First-principles data

Q: What does HSE06 give for Cr at the Hf position in m-hafnium dioxide (charge 0, spin 1, about C1 symmetry, nucleus: O with 3 Hf at 2.06 to 2.12 Å, 2.76 Å from the atom with the most spin)?
A: The smallest-magnitude principal value of the ¹⁷O hyperfine tensor is -1.50 MHz, the ¹⁷O principal hyperfine coupling constant (middle by magnitude) is -1.73 MHz, the principal component of A(¹⁷O) with the largest absolute value is -5.30 MHz and the core contribution to the ¹⁷O Fermi contact term is 0.53 MHz.

Q: What does HSE06 give for Fe at the Al position in α-aluminium oxide (R3̄c) (charge -2, spin 3/2, about C3 symmetry, nucleus: O with 3 Al at 1.78 to 1.89 Å and 1 Fe at 2.29 Å, 2.29 Å from the atom with the most spin, mean of 3 alike)?
A: The smallest-magnitude principal value of the ¹⁷O hyperfine tensor is -9.55 MHz, the ¹⁷O principal hyperfine coupling constant (middle by magnitude) is -10.1 MHz, the principal component of A(¹⁷O) with the largest absolute value is -15.2 MHz and the core contribution to the ¹⁷O Fermi contact term is 0.82 MHz.

Q: What does HSE06 give for Mg at the Ti position in anatase titania (charge -1, spin 1/2, about C2v symmetry, nucleus: O with 3 Ti at 1.93 to 1.99 Å, 2.71 Å from the atom with the most spin, mean of 4 alike) (remark: this charge is never the stable one)?
A: The smallest-magnitude principal value of the ¹⁷O hyperfine tensor is -2.68 MHz, the ¹⁷O principal hyperfine coupling constant (middle by magnitude) is -2.85 MHz, the principal component of A(¹⁷O) with the largest absolute value is -21.9 MHz and the core contribution to the ¹⁷O Fermi contact term is 5.27 MHz.

Q: What does HSE06 give for As at the Si position paired with P at the Si position in alpha-quartz silicon dioxide (P3₂21) (charge +1, spin 1/2, about C1 symmetry, nucleus: O with 1 P at 1.53 Å and 1 Si at 1.66 Å, 4.32 Å from the atom with the most spin) (remark: this charge is never the stable one)?
A: The smallest-magnitude principal value of the ¹⁷O hyperfine tensor is -5.07 MHz, the ¹⁷O principal hyperfine coupling constant (middle by magnitude) is -5.25 MHz, the principal component of A(¹⁷O) with the largest absolute value is -15.3 MHz and the core contribution to the ¹⁷O Fermi contact term is 2.52 MHz.

Q: What does HSE06 give for a Zn antisite on the In site in IGZO (P2/m) (Ga and Zn ordered in rows, charge 0, spin 1/2, on the In site with 6 O at a mean 2.19 Å, about C2h symmetry, nucleus: O with 2 Zn at 2.00 to 2.04 Å and 2 In at 2.18 Å, with the most spin, mean of 4 alike)?
A: The smallest-magnitude principal value of the ¹⁷O hyperfine tensor is 8.01 MHz, the ¹⁷O principal hyperfine coupling constant (middle by magnitude) is 8.25 MHz, the principal component of A(¹⁷O) with the largest absolute value is -87.2 MHz and the core contribution to the ¹⁷O Fermi contact term is 27.7 MHz.

Q: What does HSE06 give for N at the O position in HZO (Pc) (polar orthorhombic phase, Hf and Zr in alternate (001) planes, charge +2, spin 1/2, on the O site with 2 Hf and 1 Zr at a mean 2.11 Å, about C1 symmetry, nucleus: O with 1 N at 1.38 Å, 2 Hf at 2.21 to 2.29 Å and 1 Zr at 2.45 Å, 1.38 Å from the atom with the most spin)?
A: The smallest-magnitude principal value of the ¹⁷O hyperfine tensor is 10.3 MHz, the ¹⁷O principal hyperfine coupling constant (middle by magnitude) is 13.9 MHz, the principal component of A(¹⁷O) with the largest absolute value is -63.8 MHz and the core contribution to the ¹⁷O Fermi contact term is 19.0 MHz.

Task: estimate the HSE06 result for As at the O position in zinc(II) oxide (charge 0, spin 1/2, about Cs symmetry, nucleus: O with 4 Zn at 1.96 to 1.98 Å, 3.3 Å from the atom with the most spin, mean of 2 alike).
Answer: smallest-magnitude principal value of the ¹⁷O hyperfine tensor -6.48 MHz, ¹⁷O principal hyperfine coupling constant (middle by magnitude) -6.67 MHz, principal component of A(¹⁷O) with the largest absolute value -19.6 MHz and core contribution to the ¹⁷O Fermi contact term 3.48 MHz

Task: estimate the HSE06 result for C at the O position paired with a H interstitial defect in β-gallia (charge 0, spin 1/2, on the O site with 3 Ga at a mean 1.91 Å, about Cs symmetry, nucleus: O with 3 Ga at 1.84 to 1.94 Å, 3.0 Å from the atom with the most spin, mean of 2 alike) (remark: this charge is never the stable one).
Answer: smallest-magnitude principal value of the ¹⁷O hyperfine tensor -4.32 MHz, ¹⁷O principal hyperfine coupling constant (middle by magnitude) -4.40 MHz, principal component of A(¹⁷O) with the largest absolute value -12.5 MHz and core contribution to the ¹⁷O Fermi contact term 1.91 MHz